First-principles data

Ta5NbC6 (C2/m), -0.8% uniaxial strain along [100] by PET-OMAD-S (machine-learned potential) → energy relative to the unstrained cell 0.654 meV/atom, uniaxial stress, positive in tension -2.358 GPa